Calculations on the Lu-Y pair (LuHf–YHf) in monoclinic hafnium oxide (P21/c) (q = 0) with r2SCAN meta-GGA (remark: such values missed their lab check) yield an O 1s BE shift vs. the defect-free crystal in the initial-state approximation (single atom 3.1 Å from the defect centre, 3rd highest in value of 3 environments at this distance) of -0.25 eV, an initial-state O 1s core-level binding energy shift relative to the pristine crystal for an atom 3.1 Å from the defect center (2nd highest value among 3 inequivalent site types at that distance) of -0.11 eV, an initial-state O 1s BE shift vs. pristine bulk (one atom at 3.1 Å from the defect center, highest-valued of 3 distinct environments there) of 2.78 eV, an O 1s initial-state CLS (binding-energy scale, perfect-crystal reference) of one atom at a distance of 3.2 Å from the defect centre of -0.18 eV, an initial-state O 1s BE shift vs. pristine bulk (one atom at 3.9 Å from the defect center, lower-valued of 2 distinct environments there) of -0.11 eV and an initial-state O 1s core-level binding energy shift relative to the pristine crystal for an atom 3.9 Å from the defect center (higher value of 2 inequivalent site types at that distance) of 0.05 eV. Calculations on F on O's site next to La on Al's site in alpha-Al2O3 (R-3c) (charge -1) with r2SCAN meta-GGA (remark: such values missed their lab check) yield an O 1s initial-state CLS (binding-energy scale, perfect-crystal reference) of one atom at a distance of 2.4 Å from the defect centre of -1.25 eV, an O 1s initial-state CLS (binding-energy scale, perfect-crystal reference) of one atom at a distance of 2.5 Å from the defect centre of -0.62 eV, an O 1s initial-state CLS (binding-energy scale, perfect-crystal reference) of one atom at a distance of 2.6 Å from the defect centre of -0.72 eV, an O 1s initial-state CLS (binding-energy scale, perfect-crystal reference) of one atom at a distance of 2.8 Å from the defect centre of -0.76 eV, an O 1s initial-state CLS (binding-energy scale, perfect-crystal reference) of one atom at a distance of 2.9 Å from the defect centre of -0.66 eV and an O 1s initial-state CLS (binding-energy scale, perfect-crystal reference) of one atom at a distance of 3.0 Å from the defect centre of -0.37 eV. Calculations on the Cl-vacancy pair (ClO–VZr) in monoclinic zirconia (charge state -1, at the O site coordinated by 3 Zr at 2.05–2.16 Å) with r2SCAN meta-GGA (remark: such values missed their lab check) yield an O 1s initial-state CLS (binding-energy scale, perfect-crystal reference) of one atom at a distance of 4.0 Å from the defect centre of -0.07 eV and an O 1s initial-state CLS (binding-energy scale, perfect-crystal reference) of one atom at a distance of 4.9 Å from the defect centre of -0.42 eV. Calculations on Mo on In's site next to a vacancy of In in bixbyite In2O3 (Ia-3) (charge 0, on the In site with 6 O at 2.18 Å and the In site with 6 O at 2.13 to 2.23 Å) with r2SCAN meta-GGA (remark: such values missed their lab check) yield an O 1s initial-state CLS (binding-energy scale, perfect-crystal reference) of one atom at a distance of 1.4 Å from the defect centre of 1.30 eV, an O 1s initial-state CLS (binding-energy scale, perfect-crystal reference) of one atom at a distance of 1.5 Å from the defect centre of 0.61 eV, an O 1s BE shift vs. the defect-free crystal in the initial-state approximation (single atom 2.8 Å from the defect centre, 3rd highest in value of 3 environments at this distance) of -0.80 eV, an initial-state O 1s core-level binding energy shift relative to the pristine crystal for an atom 2.8 Å from the defect center (2nd highest value among 3 inequivalent site types at that distance) of 0.40 eV, an initial-state O 1s BE shift vs. pristine bulk (one atom at 2.8 Å from the defect center, highest-valued of 3 distinct environments there) of 0.97 eV and an initial-state O 1s BE shift vs. pristine bulk (one atom at 3.0 Å from the defect center, lower-valued of 2 distinct environments there) of -0.81 eV. Calculations on the Li-vacancy pair (LiMg–VO) in magnesium oxide (q = -1) with r2SCAN meta-GGA (remark: such values missed their lab check) yield a mean initial-state O 1s binding energy shift of 4 atoms at 2.4 Å from the defect centre, relative to the pristine crystal of -0.74 eV and an O 1s initial-state CLS (binding-energy scale, perfect-crystal reference) of one atom at a distance of 3.2 Å from the defect centre of -0.72 eV. Calculations on the Ge-Ge pair (GeY–GeY) in C-type yttrium oxide (charge state +2, at the Y site coordinated by 6 O at 2.25–2.33 Å) with r2SCAN meta-GGA (remark: such values missed their lab check) yield an O 1s initial-state CLS (binding-energy scale, perfect-crystal reference) of one atom at a distance of 3.5 Å from the defect centre of 1.33 eV, an O 1s initial-state CLS (binding-energy scale, perfect-crystal reference) of one atom at a distance of 3.6 Å from the defect centre of 1.37 eV and an O 1s initial-state CLS (binding-energy scale, perfect-crystal reference) of one atom at a distance of 4.5 Å from the defect centre of -0.09 eV. With r2SCAN meta-GGA, we obtain for Cu replacing Ti (CuTi) in rutile (titanium dioxide) (q = -3) (remark: such values missed their lab check) a mean initial-state O 1s binding energy shift of 2 atoms at 2.0 Å from the defect centre, relative to the pristine crystal of 0.15 eV, a mean initial-state O 1s binding energy shift of 4 atoms at 2.1 Å from the defect centre, relative to the pristine crystal of -0.12 eV and a mean initial-state O 1s binding energy shift of 4 atoms at 3.5 Å from the defect centre, relative to the pristine crystal of 0.01 eV. With r2SCAN meta-GGA, we obtain for the Sr-H pair (Sr(La)–H(i)) in hexagonal lanthanum oxide (q = 0) (remark: such values missed their lab check) an O 1s initial-state CLS (binding-energy scale, perfect-crystal reference) of one atom at a distance of 3.4 Å from the defect centre of 0.04 eV, an O 1s initial-state CLS (binding-energy scale, perfect-crystal reference) of one atom at a distance of 3.5 Å from the defect centre of -0.15 eV, an O 1s initial-state CLS (binding-energy scale, perfect-crystal reference) of one atom at a distance of 3.8 Å from the defect centre of 0.03 eV and an O 1s initial-state CLS (binding-energy scale, perfect-crystal reference) of one atom at a distance of 5.5 Å from the defect centre of 0.11 eV. Calculations on the S-Li pair (S(O)–Li(i)) in monoclinic gallium oxide (charge state +1, at the O site coordinated by 3 Ga at 1.84–1.94 Å) with r2SCAN meta-GGA (remark: such values missed their lab check) yield an O 1s initial-state CLS (binding-energy scale, perfect-crystal reference) of one atom at a distance of 3.5 Å from the defect centre of 0.18 eV, an O 1s initial-state CLS (binding-energy scale, perfect-crystal reference) of one atom at a distance of 4.0 Å from the defect centre of 0.17 eV and an O 1s initial-state CLS (binding-energy scale, perfect-crystal reference) of one atom at a distance of 4.9 Å from the defect centre of 0.54 eV. Calculations on the vacancy-H pair (V(Zr)–H(i)) in zircon-type ZrSiO4 (q = -3) with r2SCAN meta-GGA (remark: such values missed their lab check) yield an O 1s initial-state CLS (binding-energy scale, perfect-crystal reference) of one atom at a distance of 3.7 Å from the defect centre of -0.71 eV and an O 1s initial-state CLS (binding-energy scale, perfect-crystal reference) of one atom at a distance of 3.8 Å from the defect centre of -0.49 eV. With r2SCAN meta-GGA, we obtain for Pt replacing Ti (PtTi) in tetragonal strontium titanate (q = 0) (remark: such values missed their lab check) a mean initial-state O 1s binding energy shift of 6 atoms at 2.0 Å from the defect centre, relative to the pristine crystal of 0.56 eV.